Calculated properties

Calculations on a two-dimensional (2D) nanosheet of PbSnO$_{2}$ (P4/nmm, #129) (4 layers) with revPBE+D3(BJ) yield a cleavage energy E$_{cl}$ of 0.70 J m-2.
With PBE+D3(BJ), we obtain for a two-dimensional (2D) nanosheet of 1T-SnSSe (3 layers) a cleavage energy E$_{cl}$ of 0.36 J m-2.
Calculations on a sheet of SnPb3O4 (I4mm) (1 layer) with rVV10 yield a cleavage energy E$_{cl}$ of 0.48 J m-2.
Calculations on a two-dimensional (2D) nanosheet of LuVS$_{6}$ (Pm, #6) (1 layer) with vdW-DF-C09 yield a cleavage energy E$_{cl}$ of 0.52 J m-2.
Calculations on a two-dimensional (2D) nanosheet of CuClBr (Cm, #8) (1 layer) with PBE+D3(BJ) yield a cleavage energy E$_{cl}$ of 0.28 J m-2.
Calculations on a two-dimensional (2D) nanosheet of CuScAsCl (R3m, #160) (2 layers) with DFT (LDA) yield a cleavage energy E$_{cl}$ of 0.23 J m-2.
Calculations on a sheet of WMoS2Se2 (Cm) (3 layers) with PBE+D3(BJ) yield a cleavage energy E$_{cl}$ of 0.65 J m-2.
Calculations on a two-dimensional (2D) nanosheet of ordered FeS$_{0.5}$Se$_{0.5}$ (P4mm, #99) (2 layers) with rev-vdW-DF2 (remark: doubtful) yield a cleavage energy E$_{cl}$ of 0.41 J m-2.